Simulation summary

According to a calculation of masses (PBEsol's bands fitted to HSE06's, without spin-orbit coupling), orthorhombic Si3P2 (space group Imma) (carriers: both) has a min[E_CB2(k) − E_CB1(k)] for k near the CBM (HSE06) of 0.40 eV.

According to a calculation of masses (PBEsol's bands fitted to HSE06's, with spin-orbit coupling), ZnAl2Te4 (space group I-4) (carriers: electrons) has a min[E_CB2(k) − E_CB1(k)] for k near the CBM (HSE06) of 0.19 eV and a minimum vertical separation between the two lowest conduction bands near the CBM (HSE06, up to 5 eV) of 0.19 eV.

According to a calculation of masses (PBEsol's bands fitted to HSE06's, with spin-orbit coupling), vacancy-ordered double perovskite Rb2HfCl6 (space group Fm-3m) (carriers: electrons) has a min[E_CB2(k) − E_CB1(k)] for k near the CBM (HSE06) of 0.00 eV.

At the a calculation of masses (PBEsol's bands fitted to HSE06's, with spin-orbit coupling) level, tetragonal Ag2InAlTe4 (space group I-4) (carriers: electrons) shows a min[E_CB2(k) − E_CB1(k)] for k near the CBM (HSE06) of 1.19 eV.